First-principles data

compound & symmetry & theory & mean atomic volume [Å³ per atom] \\
\hline
AlGa$_5$NP$_2$As$_3$ & Cm & DFT-r2SCAN & 19.5 \\